Simulation summary

YBi$_{3}$O$_{6}$ in P2/c, #13 / r²SCAN+U / V/N 17.2 Å³/atom
Co$_{16}$Al$_{14}$SiB in Cmmm, #65 / r²SCAN / crystallographic density D$_{x}$ 6.38 g/cc / energy above the lowest-energy combination of other phases 51 meV atom⁻¹ / atomization energy per atom 4.75 eV/atom / total DOS at the Fermi energy 0.26 per eV per atom
Ra$_{2}$Ga$_{2}$Se$_{5}$ in Pbca, #61 / r²SCAN+rVV10 / K$_{0}$ 35 GPa
NaAuIn$_{3}$Pb in Cmcm, #63 / r²SCAN / net magnetization 0.00 Bohr magnetons per atom
BaGeNa2Te4 in I-42m, #121 / PBEsol / calculated lowest direct bandgap 0.46 eV
P2O5 in P321 / GW (G₀W₀@r²SCAN) / calculated band-gap energy 8.18 eV; vs lab value: P2O5 (amorphous): optical gap 8.6 eV (UV absorption edge)
La$_{3}$Ir$_{3}$O$_{11}$ in Pn$\bar{3}$, #201 / r²SCAN (remark: the magnetic order is undecided) / net magnetization 0.00 Bohr magnetons per atom
Ir$_{2}$BeSi in P2$_{1}$, #4 / r²SCAN / V/N 12.4 Å³/atom
Mo3OS5 in Cmc21 / r²SCAN / crystallographic density D$_{x}$ 4.69 g/cc / energy above the lowest-energy combination of other phases 46 meV atom⁻¹ / atomization energy per atom 4.95 eV/atom
Nb$_{3}$Sb$_{2}$Te$_{5}$ in I$\bar{4}$3m, #217 / HSE06 / calculated lowest direct bandgap 1.50 eV / calculated band gap in the presence of spin-orbit coupling 1.17 eV
Y$_{12}$O$_{12}$(CN$_{2}$)$_{4}$TeSe in P2/m, #10, hydrogen at an interstitial site (H$_{i}$) / the study of a defect (r²SCAN, against HSE06's band edges) / defect formation energy at mid-gap under the most favorable growth conditions 0.63 eV
ArHgXe$_{34}$ in P$\bar{6}$m2, #187, (21$\bar{3}$1) facet / r²SCAN+rVV10 / surface formation energy 0.07 J m-2